Calculated properties

- RuNi3Si4 [Pm], (001) in-plane biaxial strain of -0.5%: CHGNet 0.3.0 (machine-learned potential) volume 12.6 Å³/atom
- Fe3CoNi8 [Pmmm]: GGA-PBEsol formation energy -0.07 eV/atom
- H [Cmce]: PET-MAD-S 1.6+D3(BJ) (machine-learned potential) energy relative to the I4/mmm structure -4.45 meV/atom
- PbSnNCl [R3m]: PET-MAD-S 1.6 (machine-learned potential) formation energy -0.12 eV/atom